compound, space group, case, functional, remark, result
HfZrO4, Pc, "N on O's site next to Sr on Hf's site, an ordered alloy, in its lowest form at each charge", r2SCAN meta-GGA, the supercell may bias an open shell's anisotropy; not checked against measurements, "slope of the formation energy with tensile biaxial strain in the (001) plane (charge +2, Fermi level at the valence band top) -270 meV/%; slope of the formation energy with tensile strain under uniaxial stress along [100] (charge +2, Fermi level at the valence band top) -174 meV/%"
monoclinic ZrO2, P21/c, "N on O's site next to Ta on Zr's site, in its lowest form at each charge", HSE06 hybrid DFT, the pair may not be bound; the supercell may bias an open shell's anisotropy; not checked against measurements, "slope of the formation energy with tensile biaxial strain in the (001) plane (charge +3, Fermi level at the valence band top) 92 meV/%; slope of the formation energy with tensile strain under uniaxial stress along [100] (charge +3, Fermi level at the valence band top) 54 meV/%"
α-quartz germanium dioxide, P3121, "Al at the Ge position paired with N at the O position, charge-state-specific ground-state geometry", r2SCAN meta-GGA, the pair may not be bound; the supercell may bias an open shell's anisotropy; not checked against measurements, "slope of the formation energy with tensile biaxial strain in the (001) plane (charge -1, Fermi level at the valence band top) -34 meV/%; slope of the formation energy with tensile strain under uniaxial stress along [100] (charge -1, Fermi level at the valence band top, minimum over orientations) -27 meV/%; slope of the formation energy with tensile strain under uniaxial stress along [100] (charge -1, Fermi level at the valence band top, maximum over orientations) 1 meV/%"
hafnium oxide (HfO2), Pca21, "Mg at the Hf position paired with Ta at the Hf position, charge-state-specific ground-state geometry", HSE06 hybrid DFT, the supercell may bias an open shell's anisotropy; not checked against measurements, "slope of the formation energy with tensile biaxial strain in the (001) plane (charge -2, Fermi level at the valence band top) 3 meV/%; slope of the formation energy with tensile strain under uniaxial stress along [100] (charge -2, Fermi level at the valence band top) 46 meV/%"
α-alumina, -, "C at the Al position paired with Cl at the O position, charge-state-specific ground-state geometry", r2SCAN meta-GGA, the supercell may bias an open shell's anisotropy; not checked against measurements, "slope of the formation energy with tensile biaxial strain in the (001) plane (charge +1, Fermi level at the valence band top) -220 meV/%; slope of the formation energy with tensile strain under uniaxial stress along [100] (charge +1, Fermi level at the valence band top, minimum over orientations) -123 meV/%; slope of the formation energy with tensile strain under uniaxial stress along [100] (charge +1, Fermi level at the valence band top, maximum over orientations) -31 meV/%"
rutile tin dioxide, P42/mnm, "N at the O position paired with Nb at the Sn position, charge-state-specific ground-state geometry", HSE06 hybrid DFT, the pair may not be bound; the supercell may bias an open shell's anisotropy; not checked against measurements, "slope of the formation energy with tensile biaxial strain in the (001) plane (charge +1, Fermi level at the valence band top) -44 meV/%; slope of the formation energy with tensile strain under uniaxial stress along [100] (charge +1, Fermi level at the valence band top) -9 meV/%"
alpha-quartz silica, P3221, "Mg at the Si position paired with Sn at the Si position, charge-state-specific ground-state geometry", r2SCAN meta-GGA, the supercell may bias an open shell's anisotropy; not checked against measurements, "slope of the formation energy with tensile biaxial strain in the (001) plane (charge -1, Fermi level at the valence band top) -129 meV/%; slope of the formation energy with tensile strain under uniaxial stress along [100] (charge -1, Fermi level at the valence band top, minimum over orientations) -84 meV/%; slope of the formation energy with tensile strain under uniaxial stress along [100] (charge -1, Fermi level at the valence band top, maximum over orientations) -30 meV/%"
beta-gallium oxide, -, "F at the O position paired with Fe at the Ga position, charge-state-specific ground-state geometry", DD-r2SCAN, the pair may not be bound; the supercell may bias an open shell's anisotropy; not checked against measurements, "slope of the formation energy with tensile biaxial strain in the (001) plane (charge +2, Fermi level at the valence band top) 21 meV/%; slope of the formation energy with tensile strain under uniaxial stress along [100] (charge +2, Fermi level at the valence band top) 50 meV/%"
cubic yttrium oxide, Ia-3, "vanadium at the Y position, charge-state-specific ground-state geometry", DD-r2SCAN, the supercell may bias an open shell's anisotropy; not checked against measurements, "slope of the formation energy with tensile biaxial strain in the (001) plane (charge 0) 120 meV/%; slope of the formation energy with tensile strain under uniaxial stress along [110] (charge 0, minimum over orientations) 37 meV/%; slope of the formation energy with tensile strain under uniaxial stress along [110] (charge 0, maximum over orientations) 60 meV/%"
beta-Si3N4, P63/m, "Hf on Si's site next to Mg on Si's site, in its lowest form at each charge", r2SCAN meta-GGA, the supercell may bias an open shell's anisotropy; not checked against measurements, "slope of the formation energy with tensile biaxial strain in the (001) plane (charge -1, Fermi level at the valence band top) -426 meV/%; slope of the formation energy with tensile strain under uniaxial stress along [100] (charge -1, Fermi level at the valence band top, minimum over orientations) -274 meV/%; slope of the formation energy with tensile strain under uniaxial stress along [100] (charge -1, Fermi level at the valence band top, maximum over orientations) -10 meV/%"
rock-salt magnesium oxide, -, "Ti at the Mg position paired with an O vacancy, charge-state-specific ground-state geometry", DD-r2SCAN, the supercell may bias an open shell's anisotropy; not checked against measurements, "slope of the formation energy with tensile biaxial strain in the (001) plane (charge 0, minimum over orientations) -94 meV/%; slope of the formation energy with tensile biaxial strain in the (001) plane (charge 0, maximum over orientations) -64 meV/%; slope of the formation energy with tensile strain under uniaxial stress along [110] (charge 0, minimum over orientations) -44 meV/%; slope of the formation energy with tensile strain under uniaxial stress along [110] (charge 0, maximum over orientations) -30 meV/%"